The mean line of the regular Si atoms inside the amorphous SiO2 in a stack of amorphous Y2O3 on amorphous SiO2 was studied in PBEsol on HSE06 geometries (remark: one small model of the interface; the frozen core made Si's shifts 12% too large in test molecules), where its standard deviation of the site-resolved initial-state Si 2p XPS shifts equals 0.16 eV.

Within RPBE on rescaled r2SCAN geometries, a self-supporting film (orientation (111), thickness 0.48 nm) of cubic Au (Fm-3m) (2 monolayers) (remark: this method missed its lab check on elements' work functions) is found to have a workfunction ϕ of 5.26 eV.

An ordered monolayer of the sulfonic acid C4H10O3S (R-SO3H → RSO3* + H*, R = butyl, H* on a surface anion) on clean alpha-Al2O3 (0001) (packing density 5.11 molecules/nm², 1 per supercell) was studied in optB88-vdW on rev-vdW-DF2 geometries (remark: not checked against measurements), where its grafting energy per molecule from the vapour onto the ungrafted surface (favourable when negative) equals -2.97 eV.

P at the Zr position in tetragonal ZrSiO4 (I41/amd) was studied in r2SCAN with HSE06 band edges (remark: a charge may not be stable; an unsure finite-size correction; the carriers may be the host's own; the host's gap may be too narrow; this method missed its lab check), where its (2-/3-) thermodynamic transition level above the valence band edge equals 6.24 eV and its (2-/3-) thermodynamic transition level below the conduction band edge equals 0.21 eV.

A Ga atom (bonded to 5 O; 2.10 Å from the defect) at an O vacancy (charge +2; the missing O was bonded to 3 In and 1 Ga; nearest metals Ga at 2.1 Å, In at 2.3 Å, In at 2.4 Å, In at 2.5 Å and Zn at 3.1 Å) in InGaZnO4 (amorphous) was studied in LAK on r2SCAN geometries (remark: such values missed their lab check; a learned potential made the glass; includes a lasting rearrangement of the glass), where its ⁷¹Ga NMR quadrupolar coupling parameter C_Q equals 23.2 MHz.

Within transition-state theory on HSE06-D3(BJ)//r2SCAN+rVV10, the reaction Si-H* + SiMe3(NMe2) → Si-NMe2* + SiHMe3 (SiMe3(NMe2) = (dimethylamino)trimethylsilane) on α-cristobalite SiO2(101) with 4.9 Si-H per nm² (1.63 nm² cell, gas at 10 Pa) (remark: r2SCAN+rVV10 missed its lab check on sticking probabilities) is found to have an Arrhenius activation energy at 250 °C, relative to the adsorbed state of 1.45 eV, a log10[k(250 °C)/s⁻¹] for the adsorbed precursor state reacting of -3.9, a log10 of the rate constant of the reverse reaction in s⁻¹ at 250 °C of -7.0 and a log10 of the reactive sticking probability at 250 °C of -16.9.

H + CrO2Cl2 → HCl + CrO2Cl (abstraction, gas phase) was studied in ωB97X-D3(BJ), where its 298 K reaction entropy at 1 bar equals 62.4 J/(mol K) and its ΔZPVE from reactants to products equals 9.8 kJ/mol.

Within scalar-relativistic ωB97M-V, the P + Re system (two neutral atoms in free space) (lowest-lying state found, measured from the free-atom dissociation limit) (remark: not checked against measurements) is found to have an interatomic potential energy U(r) at r = 0.25 Å of 10424.4 eV, an interatomic potential energy U(r) at r = 0.3 Å of 6644.9 eV, an interatomic potential energy U(r) at r = 0.35 Å of 4450.8 eV, an interatomic potential energy U(r) at r = 0.4 Å of 3092.0 eV, an interatomic potential energy U(r) at r = 0.45 Å of 2189.8 eV and an interatomic potential energy U(r) at r = 0.5 Å of 1574.6 eV.

Within transition-state theory on r2SCAN+rVV10, the reaction C6H5* + H2 → C6H6 + H* at a full inhibitor layer of benzenethiol (bound by PhSH → C6H5* + S* + ½ H2; 2.0 per nm²) on clean Mo(110) (A = 1.54 nm², P = 10 Pa) (remark: this method missed its lab check on layers' densities and losses; a lower path may exist; the saddle may be that of another motion) is found to have an Arrhenius activation energy at 250 °C, relative to the adsorbed state of 0.23 eV, a log10(ν / s⁻¹) of the reaction out of the adsorbed state at 250 °C of 11.1, a log10[k(250 °C)/s⁻¹] for the adsorbed precursor state reacting of 8.9, a log10 of the rate constant of the reverse reaction in s⁻¹ at 250 °C of -4.2 and a log10 of the reactive sticking probability at 250 °C of -6.0.

EtCp* → cyclo[C(CH2CH2)CHCHCHCH]* + H* on Ru(10-11) was studied in r2SCAN+rVV10//rev-vdW-DF2 (remark: not checked against measurements), where its reaction energy relative to isolated adsorbed species, without coadsorbate interactions equals -0.39 eV.

The band of the antisymmetric Ge-H stretch of GeH3 bonded to Ge (4 modes per cell) at the reacting site after the step Ge2H6(g) → GeH3* + GeH3* (at neighbouring atoms of two dimers in one row (bare Ge and bare Ge)) on (001) face of silicon (2×1 structure, rest of the surface covered with H) (slab model with a cell area of 2.4 nm²) was studied in rev-vdW-DF2 (remark: the product may have lower forms), where its intensity-weighted mean harmonic frequency equals 2063 1/cm.

Within r2SCAN on PBEsol geometries, randomly placed Si atoms on Cu sites in Cu (Fm-3m) (5.8 per 100 lattice sites) is found to have a density of states at the Fermi level of 0.28 states/(eV atom).

Within optB88-vdW//rev-vdW-DF2, the reaction CCHCCHC* → CHCCHC* + C* on Rh(111) (remark: the same calculation in rev-vdW-DF2 missed its lab check) is found to have an Ea from the adsorbed reactant of 1.19 eV.

Interstitial H in wurtzite GaN (P63mc) (charge -1, no free-carrier scattering, 1e20 defects/cm³, averaged over directions) was studied in PBEsol (partly with r2SCAN force constants) + T-matrix and Boltzmann transport (remark: the same calculation in r2SCAN missed its lab check on dopants that give free carriers; the defect's scattering is probably a little low), where its lattice thermal conductivity κL at 200 K equals 228 W/mK, its lattice thermal conductivity κL at 400 K equals 114 W/mK and its lattice thermal conductivity κL at 600 K equals 77.2 W/mK.

A full inhibitor layer of trimethoxy(propyl)silane (bound by Si(nPr)(OMe)3 + H* → SiC5H13O2* + CH4O) on amorphous Ta2O5 with 4.7 OH per nm² (1.27 nm² cell, 1.6 molecules per nm²) was studied in r2SCAN+rVV10 (remark: one patch of a glass that a learned potential made; the slab has a lower form), where its largest opening diameter after removal of the most weakly bound molecule equals 7.3 Å, its projected vdW area of the molecules per unit surface area, overlaps counted once equals 0.65, its largest opening diameter equals 4.7 Å and its ⟨z_top⟩ of the adsorbed molecules relative to the surface equals 3.6 Å.

the deprotonation of [PtCl2(OH)2(H2O)2] to [PtCl2(OH)3(H2O)]⁻ and H⁺ in aqueous solution was studied in ωB97M-V/SMD//B3LYP-D4 with 12 explicit outer waters plus a DLPNO-CCSD(T) correction found without them (remark: the same calculation in ωB97M-V/SMD missed its lab check; the method's mean absolute error on like measurements is 1.9 log units), where its ionisation constant pKa at 25 °C equals 2.1.

the gas-phase dissociative ionization e⁻ + SnMe2I → SnMe2⁺ + I + 2 e⁻ was studied in ωB97M-V//ωB97X-D3(BJ) (remark: not checked against measurements), where its thermochemical reaction threshold ΔE(0 K) equals 9.41 eV.

Within RPBE + defect scattering theory, orthorhombic CaSi (Cmcm) (remark: not checked against measurements; this defect holds the excess only below a site fraction of about 2e-04 at 400 °C) is found to have a dilute-limit residual resistivity increase per at.% of excess Si, off-stoichiometry accommodated by vacancies on the Ca sublattice of 57.0 μΩ-cm.

A Ga atom (bonded to 4 O; 2.98 Å from the defect) at an O vacancy holding one H (charge +1; as H on metal; the missing O was bonded to 2 In and 1 Ga; nearest metals Ga at 1.9 Å, In at 2.2 Å, In at 2.4 Å, Ga at 3.0 Å and Ga at 3.4 Å) in amorphous indium-gallium oxide (1:2 In:Ga) was studied in r²SCAN (remark: such values missed their lab check; a learned potential made the glass; the sign means little, as η is near 1), where its ⁷¹Ga NMR quadrupolar coupling parameter C_Q equals -13.6 MHz and its asymmetry parameter of the nuclear quadrupole interaction equals 0.95.

Cu on Sn's site in free-standing monolayer 1T-SnS2 was studied in HSE06 (remark: the spin is unsure; such sites, shapes and spins missed their lab check), where its overall spin moment when the charge is +1 equals 2 Bohr magnetons and its overall spin moment when the charge is -1 equals 2 Bohr magnetons.

Within HISS, an interstitial O2 molecule in amorphous In-Ga-Zn oxide (In:Ga:Zn = 1:4:1) (at a site beside a void where it rests at charge 0 as a triplet O2 molecule, with O bonded to Zn at 2.37 Å, and O bonded to Zn at 2.50 Å) (remark: a learned potential made the glass; not checked against measurements, and a related check on crystals missed; one site in one model) is found to have an effective electron correlation energy (U) of 0.74 eV.

The reaction [C5H7O2]* + Hf(NEtMe)4 → NEtMe* + [C5H7O2]Hf(NEtMe)3* (Hf(NEtMe)4 = tetrakis(ethylmethylamido)hafnium) at a full inhibitor layer of acetylacetone (enol) (bound by Hacac + OH* → C5H7O2* + H2O; 3.3 per nm²) on amorphous HfO2 surface with an OH density of 6.7 nm⁻² (A = 1.19 nm², P = 10 Pa) was studied in transition-state theory on HSE06-D3(BJ)//r2SCAN+rVV10 (remark: not checked against measurements; a higher saddle may lie on the way; a product has no bond to the surface, and might desorb; an unconfirmed saddle; crowded by its periodic images; one patch of a glass that a learned potential made; with estimated vibrations), where its log10 of the site-normalized net reaction rate in s⁻¹ at 150 °C, with competing channels neglected equals -29.9, its log10 of the site-normalized net reaction rate in s⁻¹ at 250 °C, with competing channels neglected equals -25.6 and its log10 of the site-normalized net reaction rate in s⁻¹ at 350 °C, with competing channels neglected equals -22.6.

H at an interstitial site paired with a C self-interstitial in cubic C (Fd-3m) (most stable configuration of each charge state) was studied in DD-r2SCAN, where its lowest principal value of the elastic dipole tensor for q = -1, EF = E_VBM (positive = expansive) equals 19.5 eV, its P2 (principal elastic dipole components ordered P1 ≤ P2 ≤ P3, positive = expansive), q = -1, EF = E_VBM equals 22.1 eV and its highest principal component of the elastic dipole tensor, P_max (charge state -1, Fermi level at the valence band maximum, positive for expansion of the host) equals 72.9 eV.

Within RPBE on r2SCAN+rVV10 geometries, one iron atom on an unsupported, defect-free monolayer of 1H-WS2 (remark: not checked against measurements) is found to have a penetration barrier through the sheet from the landing site of 2.96 eV.